First-principles data

Q: What does r2SCAN give for Sr$_{3}$ZrO$_{5}$ (space group #5)?
A: The volume is 16 Å³/atom.

Task: estimate the r2SCAN+rVV10 result for ZnGe$_{2}$P$_{2}$ (space group #81).
Answer: volume 20 Å³/atom